Crystal & Symmetry & Functional & Fermi-level DOS projected onto Zr 4d orbitals (per eV per Zr atom) & Fermi-level DOS projected onto Nb 4d orbitals (per eV per Nb atom) & Fermi-level DOS projected onto Te 5s orbitals (per eV per Te atom) & Fermi-level DOS projected onto Te 5p orbitals (per eV per Te atom) \\
\hline
Zr2NbTe4 & C2/m & r²SCAN+rVV10 & 0.83 & 0.42 & 0.004 & 0.11 \\